Calculated properties

formula & symmetry & case & method & surface formation energy [J/m2] \\
\hline
La$_{4}$Pd$_{2}$Ag$_{5}$ & P2/m, no. 10 & (100) surface plane, 7.4 Å thick film & PET-MAD-S 1.6 (machine-learned potential) & 1.13 \\